Computed values

r2SCAN run on SnMnLi2S4 (Pc, No. 7) (remark: without LO-TO splitting) finished: highest-frequency Γ mode without LO–TO splitting = 381 cm^-1